With r2SCAN with HSE06 band edges, we obtain for substitutional Co on the Zn site in CaZn₂As₂ (space group No. 164) (growth conditions most conducive to defect formation) a formation energy with Fermi level at valence band top (charge 0) of 0.37 eV, a formation energy with Fermi level at valence band top (charge -1) of 0.88 eV, a formation energy with Fermi level at valence band top (charge -2) of 2.50 eV and a formation energy with Fermi level at valence band top (charge -3) of 4.41 eV.
With r2SCAN with HSE06 band edges, we obtain for Te on Bi's site in Hf2RuPdBi2 (space group I-42d) (in the growth that favours it most) (remark: further charges may be stable) a formation energy with Fermi level at valence band top (charge +1) of 0.39 eV and a formation energy with Fermi level at valence band top (charge 0) of 0.93 eV.
Calculations on substitutional Cr on the Mg site in ordered Mg₀.₇₅Hg₀.₂₅S (space group No. 215) (growth conditions most conducive to defect formation) with r2SCAN with HSE06 band edges (remark: further charges may be stable) yield a formation energy with Fermi level at valence band top (charge +3) of -0.62 eV, a formation energy with Fermi level at valence band top (charge +2) of -0.94 eV, a formation energy with Fermi level at valence band top (charge +1) of -0.17 eV, a formation energy with Fermi level at valence band top (charge 0) of 1.44 eV and a formation energy with Fermi level at valence band top (charge -1) of 4.44 eV.
With r2SCAN+rVV10 with HSE06 band edges, we obtain for substitutional F on the Se site in ordered ZnTe₀.₅Se₀.₅ (space group No. 115) (growth conditions most conducive to defect formation) a formation energy with Fermi level at valence band top (charge +1) of 0.34 eV, a formation energy with Fermi level at valence band top (charge 0) of 2.22 eV and a formation energy with Fermi level at valence band top (charge -1) of 3.12 eV.
With r2SCAN with HSE06 band edges, we obtain for a P vacancy defect in KZn₄P₃ (space group No. 166) (6c site (0, 0, 0.27), most favorable growth conditions for this defect) (remark: further charges may be stable) a formation energy with Fermi level at valence band top (charge +3) of 0.94 eV, a formation energy with Fermi level at valence band top (charge +1) of 0.66 eV and a formation energy with Fermi level at valence band top (charge 0) of 1.84 eV.
With r2SCAN+rVV10 with HSE06 band edges, we obtain for a Ga-on-Ag antisite in AgGaTeSe (space group No. 9) (growth conditions most conducive to defect formation) (remark: further charges may be stable) a formation energy with Fermi level at valence band top (charge +2) of 0.03 eV, a formation energy with Fermi level at valence band top (charge +1) of 0.79 eV and a formation energy with Fermi level at valence band top (charge 0) of 1.47 eV.
With r2SCAN with HSE06 band edges, we obtain for substitutional Mg on the Na site in monosodium phosphoramidate (NaPO₃NH₃) (space group No. 173) (host decomposition products as atomic reservoirs) (remark: further charges may be stable) a formation energy with Fermi level at valence band top (charge +1) of -2.67 eV and a formation energy with Fermi level at valence band top (charge -1) of 11.68 eV.
Calculations on interstitial Se in Cu2MoSe4 (space group P-42m) (in the growth that favours it most) with r2SCAN+rVV10 with HSE06 band edges yield a formation energy with Fermi level at valence band top (charge +1) of 1.10 eV, a formation energy with Fermi level at valence band top (charge 0) of 1.52 eV and a formation energy with Fermi level at valence band top (charge -1) of 3.15 eV.
Calculations on an interstitial H atom in Li₄SrP₂ (space group No. 166) (growth conditions most conducive to defect formation) with r2SCAN with HSE06 band edges yield a formation energy with Fermi level at valence band top (charge +1) of 0.43 eV, a formation energy with Fermi level at valence band top (charge 0) of 1.79 eV and a formation energy with Fermi level at valence band top (charge -1) of 2.17 eV.
With r2SCAN with HSE06 band edges, we obtain for a Cu vacancy defect in enargite-type Cu₃SbS₄ (4b position, fractional coordinates 0.25, 0.33, 0.5, optimal growth conditions for forming the defect) (remark: further charges may be stable) a formation energy with Fermi level at valence band top (charge -1) of 0.55 eV.
With r2SCAN+rVV10 with HSE06 band edges, we obtain for a Se-on-S antisite in ordered SrSe₀.₂₅S₀.₇₅ (space group No. 12) (Wyckoff position 2d (0, 0.5, 0.5), growth conditions most favorable for the defect) a formation energy with Fermi level at valence band top (charge +1) of 0.00 eV and a formation energy with Fermi level at valence band top (charge 0) of 0.01 eV.
With r2SCAN with HSE06 band edges, we obtain for substitutional Li on the Ca site in lanthanum calcium oxyborate (Ca₄LaO(BO₃)₃) (space group No. 8) (4b position, fractional coordinates 0.13, 0.32, 0.34, optimal growth conditions for forming the defect) (remark: further charges may be stable) a formation energy with Fermi level at valence band top (charge 0) of 1.49 eV and a formation energy with Fermi level at valence band top (charge -1) of 2.87 eV.